formula; symmetry; case; theory; remark; result
alpha-Al2O3; -; N–N defect pair (N(O)–N(O)), charge +2, C1 symmetry, atom: one of the defect's two N, with 1 N and 3 Al as neighbours; DFT (r2SCAN); -; "ωE (stiffest axis, all other atoms clamped) 973 cm-1; middle principal Einstein frequency of the atom with the rest of the lattice held fixed 562 cm-1; lowest vibrational wavenumber from the single-atom partial Hessian (all other atoms frozen) 485 cm-1"
Si-terminated hexagonal MoSi2(10-11) with adsorbed CH3CHCH2; -; -; r2SCAN+rVV10//rev-vdW-DF2; the same calculation in rev-vdW-DF2 missed its lab check on binding energies; "ΔG_ads (harmonic approximation, 200 °C, 10 Pa) -0.27 eV; ΔG_ads (harmonic approximation, 300 °C, 10 Pa) 0.00 eV; ΔG_ads (harmonic approximation, 400 °C, 10 Pa) 0.27 eV"
the reaction hfac* → CHC(CF3)O* + CF3CO* on Ir(111); -; hfac: hexafluoroacetylacetonate; harmonic transition-state theory on rev-vdW-DF2; this method missed its lab check on barriers; "decadic logarithm of the forward rate coefficient in s⁻¹ at 200 °C 8.8; decadic logarithm of the forward rate coefficient in s⁻¹ at 300 °C 9.6; decadic logarithm of the forward rate coefficient in s⁻¹ at 400 °C 10.2; common logarithm of the rate constant of the back reaction in s⁻¹ per site, at 300 °C and unit coverages 5.1"
β-Si3N4; -; H–Ti defect pair (H(i)–Ti(Si)), net charge -2, electron spin 1/2, roughly Cs local symmetry; DD-PBE0 on HSE06 geometries; -; "net spin magnetization summed over all H sites 0.01 electrons; net spin magnetization summed over all N sites 0.10 electrons; net spin magnetization summed over all Si sites 0.05 electrons; net spin magnetization summed over all Ti sites 0.84 electrons"
bixbyite In2O3; Ia-3; Cr substituting for In (Cr(In)), charge +1, spin 1, on the In site with 6 O at a mean 2.19 Å, about C2 symmetry, nucleus: Cr with 6 O at 1.90 to 2.12 Å, part of the defect and with the most spin; DD-PBE0 on HSE06 geometries; "transition-metal guests' couplings missed their lab check; the orbital term is left out, and may be large"; "Fermi contact hyperfine coupling of ⁵³Cr 27.8 MHz; b(⁵³Cr) (hyperfine convention A∥ = a_iso + 2b) -7.15 MHz"
gas-phase reaction AlH2F → AlHF + H; -; -; PBE0-D3(BJ); not checked against measurements; "bond dissociation energy at 298 K (as an enthalpy) 332.9 kJ mol⁻¹; ΔrS(298 K, 1 bar) 120 J/(mol K)"
HfO2; -; recoiling O atom, monoclinic baddeleyite structure, axes a < b < c, β = 99°, bonded to 4 Hf, 192-atom cell at 0 K, kicked along [1 0.07 0.37], 61° from pointing at a bonded neighbour, on a line that passes 0.9 Å from the O atom 2.8 Å ahead; r2SCAN molecular dynamics; -; largest single-atom E_kin excluding the struck atom, following a recoil of 29.7 eV 3.8 eV
a-MoO3 surface (4.1 OH nm⁻²) representing the native oxide of molybdenum; -; reaction MoOF4 → MoOF3* + F*, 10 Pa gas pressure, 1.46 nm² cell; transition-state theory on r2SCAN+rVV10; "this method missed its lab check on sticking probabilities; from a constrained structure, not a true saddle; one patch of a glass that a learned potential made; with estimated vibrations"; "log10(ν / s⁻¹) of the reaction out of the adsorbed state at 250 °C 13.0; common logarithm of the forward reaction rate coefficient (per second, from the adsorbed state) at 250 °C 0.8"